The reaction Ga(C2H5)3(g) + H* → Ga(C2H5)2* + C2H6(g) (exchange with a surface group; the molecule's C atom bonds to the surface group's H atom, and the rest of the molecule stays on the surface) at a surface N adatom on H-covered AlN(0001) surface with (2×2) periodicity and N adatoms (surface supercell of 1.00 nm²) was studied in r2SCAN+rVV10 (remark: the saddle covers only a later part of the step), where its d(C–H) at the TS (bond formed) equals 1.25 Å, its transition-state interatomic distance of the Ga–C bond broken in the reaction equals 4.06 Å, its transition-state interatomic distance of the N–H bond broken in the reaction equals 1.57 Å and its lower bound on the size of the imaginary frequency along the reaction coordinate at the TS equals 543 cm^-1.